We ran DFT (r2SCAN) on the point defect Bi_Ge (site 4 of 9) in SnGe9Si2 in Cm (1 in 27) and found that its computed occupied-unoccupied gap is 0.000 eV.
We ran PET-OMAD-S (machine-learned potential) on ZrVN2 in P3m1 and found that its Hill-averaged shear modulus G_H is 125.5 GPa, its modulus of elasticity (Hill average) is 324.5 GPa, its stiffness matrix element C11 is 405.5 GPa, its stiffness matrix element C12 is 170.2 GPa, its stiffness matrix element C13 is 205.3 GPa and its stiffness matrix element C33 is 381.4 GPa.
When YCu4Zn2 (101) in I4/mmm (3.9 Å film) is calculated with vdW-DF3-opt1, the mean density of states in a window of roughly ±0.2 eV centred on E_F is 0.591 states/eV per atom.
When the neutral point defect Sb_Co (8-fold site) in Nb4Co5Sb5 in I-4 (28-atom cell) is calculated with DFT (r2SCAN), the average outward breathing displacement of the defect's nearest neighbours is 0.231 Å and the largest host-atom relaxation distance is 0.382 Å.
We ran DFT (PBEsol) on the neutral point defect V_Se in HfSe in P63/mmc (36-atom cell) and found that its mean density of states in a window of roughly ±0.4 eV centred on E_F is 0.383 states/eV per atom.
When CsRbPb2Bi2 in Imm2 is calculated with hybrid DFT (HSE06), the computed energy band gap is 0.93 eV.
We ran hybrid DFT (HSE06) on the point defect In_Ag in Mo6CoAg in Pm-3 (1 in 4) (remark: doubtful) and found that its substitutional energy is -1.24 eV.
When MgRuIrSn (110) in F-43m (6.7 Å film) is calculated with DFT (r2SCAN), the vacuum work function is 4.47 eV.
When GaAlNAs (100) in Pmn21 (3.5 Å film) is calculated with r2SCAN+D4, the surface formation energy is 0.76 J/m².
When ordered HfSb0.5As0.25P0.25 in P-3m1 is calculated with DFT (PBEsol) (remark: without LO-TO splitting), the highest optical phonon frequency at Γ is 379 cm^-1.
We ran mBEEF on ordered V3As0.75P0.25 in Fm-3 and found that its mean density of states in a window of roughly ±0.4 eV centred on E_F is 0.703 states/eV per atom.
When the neutral point defect V_Al in NbRu3Al2 in P4/mmm (24-atom cell) is calculated with DFT (r2SCAN), the mean density of states in a window of roughly ±0.4 eV centred on E_F is 0.569 states/eV per atom.
When ordered BaSn0.5Ge0.5O3 in P21 is calculated with DFT (r2SCAN), the density is 5.256 g/cm3, the nearest-neighbor distance averaged over all atoms is 1.999 Å, the cell length a is 4.296 Å, the lattice constant b is 13.63 Å, the unit-cell edge length c is 6.066 Å and the ∠(a, c) of the conventional cell is 90.33 deg.
When TiNbWAl in P4mm is calculated with TM, the mean density of states in a window of roughly ±0.2 eV centred on E_F is 0.567 states/eV per atom and the Fermi velocity averaged over the Fermi surface is 2.661 10⁵ m/s.
When TlIn2WO3F3 in R3 is calculated with r2SCANh (remark: doubtful: it includes the strain energy of another functional's geometry), the energy of mixing ΔE_mix (reference states: Tl3WO3F3 and In3WO3F3, both in space group R3) is 0.767 meV per atom.
When CaAg2SnGe in Cmcm is calculated with AM05, the computed energy band gap is 0.00 eV.
We ran hybrid DFT (HSE06) on ordered In0.8Al0.2N (100) in I-4m2 (3.4 Å film) (remark: doubtful: the cells may differ in a second way, such as a distortion that only some of them made, so their differences needn't come from the stated change) and found that its surface formation energy is 0.93 J/m².
When a sheet of AsS2 is calculated with DFT (PBEsol), the electron affinity (EA) is 3.84 eV.
When the neutral point defect V_Ba (site 1 of 2) in 6H-BaFeO3 in P63/mmc (30-atom cell) is calculated with DFT (r2SCAN) (remark: doubtful: the average over energy may be far from the value at the Fermi level itself, and can even change the other way), the mean density of states in a window of roughly ±0.4 eV centred on E_F is 0.098 states/eV per atom and the degree of spin polarisation around E_F is -89.71 %.
We ran DFT (r2SCAN) on the point defect As_Ge (next to 2 Ir and 2 Ni) in La2Ni3IrGe4 in Cmm2 (1 in 12) and found that its cell length a is 6.016 Å, its lattice constant b is 6.055 Å, its unit-cell edge length c is 9.679 Å, its average bond length at the dopant site (4 nearest neighbors) is 2.444 Å and its volumetric strain based on volume per atom is 0.091 %.
We ran DFT (PBEsol) on a neutral Ta vacancy in TaTi5C4Si2 in P-3m1 (48-atom cell) and found that its mean density of states in a window of roughly ±0.4 eV centred on E_F is 0.302 states/eV per atom.
When a (110)-oriented film of Sc2PtPd (about 9 Å thick, with Ni for the outermost Pd) is calculated with DFT (PBEsol), the nearest-neighbor distance averaged over all atoms is 2.657 Å, the thickness excluding van der Waals radii is 6.897 Å and the separation between a replacement atom and the closest atom in the rest of the thin film is 2.523 Å.
We ran DFT (r2SCAN) on the point defect Pt_Ga in wolframite-type GaTaO4 in P2/c (1 in 4) and found that its total spin moment per cell is 1 Bohr magnetons and its largest atomic spin magnetic moment is 0.549 Bohr magnetons.
We ran DFT (r2SCAN) on ScMn3S4 in Pm-3m (remark: not the ground state) and found that its mean density of states in a window of roughly ±0.4 eV centred on E_F is 0.219 states/eV per atom, its degree of spin polarisation around E_F is -89.79 %, its Hill-averaged shear modulus G_H is 50.66 GPa, its modulus of elasticity (Hill average) is 128.1 GPa, its largest atomic spin magnetic moment is 4.385 Bohr magnetons and its energy of mixing ΔE_mix (reference states: ScS and MnS, both in space group Fm-3m) is -19.82 meV per atom.
We ran HSE06+D3(BJ) on the point defect Y_Zr in ZrTe2 in P63mc (25% Y) and found that its mean density of states in a window of roughly ±0.4 eV centred on E_F is 0.245 states/eV per atom.
We ran PET-OMat-S (machine-learned potential) on Cd6Se4TeS in C222 and found that its V/N is 30.2 Å³/atom.
We ran PET-OMAD-S+D3(BJ) (machine-learned potential) on a two-dimensional (2D) nanosheet of Bi2Sb4Se4Te5 in Cm (2 layers) and found that its cleavage energy is 0.74 J/m².
We ran DFT (PBEsol) on a neutral N interstitial in Ir3InAl2 in P4/mmm (24-atom cell) and found that its mean density of states in a window of roughly ±0.4 eV centred on E_F is 0.283 states/eV per atom.
We ran DFT (PBEsol) on the neutral point defect V_In (site 1 of 2) in In2AlBSb4 in P1 (32-atom cell, from the pure elements) and found that its defect formation energy is 0.90 eV.
When Mg2Au3Ag4 (001) in C2/m (8.1 Å film) is calculated with HSE12s+SOC (remark: doubtful: it includes the strain energy of another functional's geometry), the surface formation energy is 1.09 J/m².
When δ-LiAlO2 (110) (9.6 Å film) is calculated with DFT (r2SCAN), the surface formation energy is 2.23 J/m².
We ran hybrid DFT (HSE06) on LaNiGeN (100) in P4/nmm (5.7 Å film) and found that its mean density of states in a window of roughly ±0.2 eV centred on E_F is 0.315 states/eV per atom.